Q: What does optB86b-vdW on r2SCAN geometries give for dissolved La in Al2Pt (Fm-3m) (Δμ_i ≤ 0 and vacancy E_f ≥ 0 as the only bounds on the rich limits, no limits from other compounds) (remark: the same calculation in r2SCAN missed its lab check; may not be converged with the cell's size; this route is in doubt)?
A: The equilibrium E_a for Al-vacancy-assisted diffusion from the ground-state site, Pt-rich is 1.09 eV and the activation energy for Al-vacancy-mediated diffusion at equilibrium under Al-rich conditions, referenced to the most stable site is 2.81 eV.

Q: What does PBEsol on r2SCAN geometries give for dissolved Cr in Al2Au (Fm-3m) (Δμ_i ≤ 0 and vacancy E_f ≥ 0 as the only bounds on the rich limits, no limits from other compounds) (remark: the same calculation in r2SCAN missed its lab check)?
A: The equilibrium E_a for Al-vacancy-assisted diffusion from the ground-state site, Au-rich is 2.19 eV and the activation energy for Al-vacancy-mediated diffusion at equilibrium under Al-rich conditions, referenced to the most stable site is 2.87 eV.